We ran PBEsol on a (0 1 0)-oriented monoclinic PtIrSi2 surface (No. 11) (t_film = 3.5 Å) and found that its density of states within about 0.2 eV of the Fermi level is 0.503 states/eV per atom. We ran PBE on a (0 1 0)-oriented orthorhombic Pd2GeSi surface (No. 31) (t_film = 11.6 Å) and found that its density of states within about 0.2 eV of the Fermi level is 0.473 states/eV per atom.